Computed values

Ca-doped m-Hf0.5Zr0.5O2 (P21/c), 3.12 cat% Ca, with 1.56% compensating O vacancies, clamped to the polar phase's (001) plane at -2% biaxial strain, in its own lowest orientation, one quasi-random Zr16Hf15CaO63 cell by GGA-PBEsol (remark: not checked against measurements) => mean static k value at fixed strain 18.3, static permittivity normal to the film at fixed strain, with its long axis along the film's normal and its twofold axis in the film's plane 15.7, one third of the trace of the optical dielectric tensor 5.10, smallest principal value of ε_r^S (static) 15.4, intermediate principal clamped static permittivity ε^S 19.3, highest principal static k value at fixed strain 20.2
cation-anion co-doped m-ZrO2 (P21/c), Gd on 12.5% of cation sites, F on 6.25% of anion sites, stress-free, one quasi-random Zr28Gd4O60F4 cell by r²SCAN => mean static k value at fixed strain 19.4, smallest principal value of ε_r^S (static) 16.5, intermediate principal clamped static permittivity ε^S 20.4, highest principal static k value at fixed strain 21.2
Mn-doped m-ZrO2 (P21/c), 9.38 cat% Mn, with 4.69% compensating O vacancies, stress-free, one quasi-random Zr29Mn3O61 cell by LDA (remark: the gap is narrow, which makes responses unsure) => mean static k value at fixed strain 18.9, smallest principal value of ε_r^S (static) 16.5, intermediate principal clamped static permittivity ε^S 19.6, highest principal static k value at fixed strain 20.7
tetragonal (P42/nmc) ZrO2 with Mn on 6.25% of the cation sites and compensating vacancies on 3.12% of the O sites, stress-free, one quasi-random Zr30Mn2O62 cell by r²SCAN (remark: the same calculation in r2SCAN+rVV10 missed its lab check) => mean static k value at fixed strain 44.1, smallest principal value of ε_r^S (static) 20.6, intermediate principal clamped static permittivity ε^S 54.1, highest principal static k value at fixed strain 57.6
Be-doped rock-salt MgO (2 Be replacing Mg in 16 formula units), lowest arrangement found, stress-free, space group Cc, pseudocubic axes a ≤ b ≤ c, single domain at 0 K and fixed strain by r2SCAN+rVV10 with PBEsol's Born charges and ε∞ (remark: this method missed its lab check; r2SCAN+rVV10 misses the rise in permittivity seen in real (Be,Mg)O films) => orientationally averaged static dielectric constant 9.60, static dielectric constant along a 9.62, b-axis static dielectric constant 9.72, static relative permittivity along the c axis 9.47
polar orthorhombic (Pca21) ZrO2 with Sc on 6.25% of the cation sites and compensating vacancies on 1.56% of the O sites, (001) film at +2% biaxial strain, one quasi-random Zr30Sc2O63 cell by r2SCAN+rVV10 (remark: not checked against measurements) => mean static k value at fixed strain 27.1, through-thickness static dielectric constant at fixed strain 29.0, one third of the trace of the optical dielectric tensor 4.99, long-axis (a) static dielectric constant, strain-clamped 22.2, static relative permittivity ε_r along the b axis at constant strain 30.2, static dielectric constant parallel to the polarization axis c at constant strain 29.0
Ce-doped tetragonal Hf0.5Zr0.5O2 (P42/nmc) with 6.25% of the cation sites substituted, clamped to the polar phase's (111) plane at +3% biaxial strain, in its own lowest orientation, one quasi-random Hf15Zr15Ce2O64 cell by r²SCAN (remark: the same calculation in r2SCAN+rVV10 missed its lab check; the tetragonal cell is distorted, and is tetragonal only on average) => mean static k value at fixed strain 27.5, static κ normal to the film at fixed strain, fourfold axis about 55° off the film normal 25.3, smallest principal value of ε_r^S (static) 20.5, intermediate principal clamped static permittivity ε^S 29.6, highest principal static k value at fixed strain 32.3
polar orthorhombic (Pca21) ZrO2 with Al on 6.25% of the cation sites and compensating vacancies on 1.56% of the O sites, (001) film at -3% biaxial strain, one quasi-random Zr30Al2O63 cell by r2SCAN+rVV10 (remark: not checked against measurements) => mean static k value at fixed strain 25.3, through-thickness static dielectric constant at fixed strain 32.1, one third of the trace of the optical dielectric tensor 4.97, long-axis (a) static dielectric constant, strain-clamped 19.9, static relative permittivity ε_r along the b axis at constant strain 23.8, static dielectric constant parallel to the polarization axis c at constant strain 32.1